| crystal | symmetry | system | method | remark | result | experiment |
|---|---|---|---|---|---|---|
| Mo3 N2 | C2/m, #12 | - | r²SCAN | - | magnetic moment 0.00 μB per atom | - |
| O4 Sb1 Y1 | P2_1/c, #14 | non-spin-polarized | r2SCAN+rVV10 | - | formation energy -2.55 eV per atom | - |
| Y2CTe | P63/mmc | - | HISS | - | calculated band gap by HISS 0.00 eV | - |
| Ca12 Ga14 O33 | I-4, #82 | - | r²SCAN | - | volume 15.6 Å³ per atom | - |
| BiInS2 | P21/m | (010) surface, sites: 1 | the study of adsorption in the RPA (on RPBE's orbitals and r2SCAN+rVV10's structures) | - | adsorption energy of H in the RPA 0.84 eV | - |
| As1 Mn1 O6 Pt1 | P-31c, #163 | - | r2SCAN+rVV10 | - | formation energy -1.32 eV per atom | - |
| Li2 Ni1 O8 W2 | P-1, #2 | element: O, face: (0 0 1) | r2SCAN+U | - | energy of a vacancy of O in a face 4.05 eV | - |
| (010)-oriented Hf3 Mo1 Zn2 surface | Cmmm, #65 | - | r²SCAN | - | surface energy 1.97 J/m² | - |
| TiNi27Si26 | Pm-3m | (210) surface, no spin | r²SCAN | perhaps lowered by a distortion | surface energy 0.81 J/m² | - |
| O32 V1 Zr15 | P1, #1 | - | r2SCAN0 | - | formation energy -3.73 eV per atom | - |
| CaMnSi2O6 | C2/c | - | HSE | - | formation energy -2.84 eV per atom | formation enthalpy = -2947.2 kJ/mol (clinopyroxene, 298 K) |
| Ba4Sn3O10 | Cmce | (111) surface | r²SCAN | perhaps lowered by a distortion | surface energy 0.82 J/m² | - |
| (010)-oriented hafnium digermanide surface | Cmcm, #63 | - | r²SCAN | - | surface energy 1.31 J/m² | - |
| Al1 Gd1 Rh1 | Pnma, #62 | - | r²SCAN | - | bulk modulus 110 GPa | - |
| As2 Ga2 Sr1 | P2/m, #10 | - | DD-RSH-CAM with spin-orbit coupling | - | calculated band gap 0.87 eV | - |
| strontium azide | Fddd, #70 | - | r²SCAN | - | magnetic moment 0.00 μB per atom | - |